Computed values

* bare Ru(0001), HfCl4 adsorbed on a full inhibitor layer of benzenethiol (bound by PhSH → C6H5* + S* + ½ H2; 1.9 per nm²), less one molecule per cell,, 1.57 nm² cell: r2SCAN+rVV10 minimum Cl(molecule)–Ru(surface) distance 2.47 Å, minimum Hf(molecule)–Ru(surface) distance 2.54 Å, h(Hf) of the precursor above the uppermost heavy atom of the unperturbed layer 0.1 Å, adsorbate net charge from Bader analysis -0.41 e